Within transition-state theory on PBEsol with r2SCAN+rVV10's prefactor, a single adatom of Co on Al(111) with one quarter of its top-layer sites taken by Pd (remark: not checked against measurements; the adatom is metastable, as it's lower once it enters or rearranges the surface; functionals disagree on its spin; the added element's arrangement is assumed) is found to have a rate per path of exchange with a surface atom (25 °C) of 2000 s⁻¹, a rate per path of exchange with a surface atom (100 °C) of 160000 s⁻¹, a rate per path of exchange with a surface atom (250 °C) of 2.4e+07 s⁻¹ and a rate per path of exchange with a surface atom (400 °C) of 3.9e+08 s⁻¹.
a single Pt atom adsorbed on Cu(110) at a biaxial strain of −3% was studied in transition-state theory on RPBE with r2SCAN+rVV10's prefactor (remark: not checked against measurements; the adatom is metastable, as it's lower once it enters or rearranges the surface; the prefactor is assumed, and may be tenfold off), where its rate per path of exchange with a surface atom (25 °C) equals 4.1e+09 s⁻¹, its rate per path of exchange with a surface atom (100 °C) equals 1.4e+10 s⁻¹ and its rate per path of exchange with a surface atom (250 °C) equals 5.8e+10 s⁻¹.
Within transition-state theory on r2SCAN+rVV10, an individual tungsten adatom on a two-monolayer pseudomorphic palladium film on Ru(0001) (remark: not checked against measurements; the added element's arrangement is assumed; the prefactor is assumed, and may be tenfold off) is found to have a rate per path of exchange with a surface atom (25 °C) of 250 s⁻¹, a rate per path of exchange with a surface atom (100 °C) of 38000 s⁻¹, a rate per path of exchange with a surface atom (250 °C) of 1.3e+07 s⁻¹ and a rate per path of exchange with a surface atom (400 °C) of 3.5e+08 s⁻¹.
Within transition-state theory on PBEsol, a single adatom of Co on Mo(110) with one quarter of its top-layer sites taken by Mn (remark: not checked against measurements; the added element's arrangement is assumed; the prefactor is assumed, and may be tenfold off) is found to have a rate per path of exchange with a surface atom (25 °C) of 0.00042 s⁻¹, a rate per path of exchange with a surface atom (100 °C) of 0.62 s⁻¹, a rate per path of exchange with a surface atom (250 °C) of 2600 s⁻¹ and a rate per path of exchange with a surface atom (400 °C) of 260000 s⁻¹.
an individual Zn atom on the (0001) surface of Mg was studied in transition-state theory on RPBE with r2SCAN+rVV10's prefactor (remark: the same calculation in r2SCAN+rVV10 missed its lab check on barriers; the prefactor is assumed, and may be tenfold off), where its rate per path of exchange with a surface atom (25 °C) equals 720 s⁻¹, its rate per path of exchange with a surface atom (100 °C) equals 55000 s⁻¹, its rate per path of exchange with a surface atom (250 °C) equals 7.6e+06 s⁻¹ and its rate per path of exchange with a surface atom (400 °C) equals 1.2e+08 s⁻¹.
Within transition-state theory on PBEsol, an adsorbed Co monomer on Ti(0001) stretched biaxially by 1.5% (remark: not checked against measurements; the adatom is metastable, as it's lower once it enters or rearranges the surface; functionals disagree on its spin; the prefactor is assumed, and may be tenfold off) is found to have a rate per path of exchange with a surface atom (25 °C) of 0.031 s⁻¹, a rate per path of exchange with a surface atom (100 °C) of 20 s⁻¹, a rate per path of exchange with a surface atom (250 °C) of 33000 s⁻¹ and a rate per path of exchange with a surface atom (400 °C) of 2e+06 s⁻¹.
Within transition-state theory on PBEsol, an adsorbed Ta monomer on Au(111) stretched biaxially by 3% (remark: not checked against measurements; the adatom is metastable, as it's lower once it enters or rearranges the surface; the prefactor is assumed, and may be tenfold off) is found to have a rate per path of exchange with a surface atom (25 °C) of 1.9e+11 s⁻¹.
a single Mo adatom on two layers of pseudomorphic Co on Rh(111) was studied in transition-state theory on r2SCAN+rVV10 with PBEsol's prefactor (remark: not checked against measurements; it's partly embedded in the top layer; functionals disagree on its spin; the added element's arrangement is assumed; the prefactor is assumed, and may be tenfold off), where its rate per path of exchange with a surface atom (25 °C) equals 380000 s⁻¹, its rate per path of exchange with a surface atom (100 °C) equals 9.9e+06 s⁻¹, its rate per path of exchange with a surface atom (250 °C) equals 4e+08 s⁻¹ and its rate per path of exchange with a surface atom (400 °C) equals 3.1e+09 s⁻¹.
Within transition-state theory on r2SCAN+rVV10, a single W atom adsorbed on Pt(111) at a biaxial strain of −1.5% (remark: not checked against measurements; the program warned about an electronic state; the prefactor is assumed, and may be tenfold off) is found to have a rate per path of exchange with a surface atom (25 °C) of 0.0040 s⁻¹, a rate per path of exchange with a surface atom (100 °C) of 4.2 s⁻¹, a rate per path of exchange with a surface atom (250 °C) of 12000 s⁻¹ and a rate per path of exchange with a surface atom (400 °C) of 960000 s⁻¹.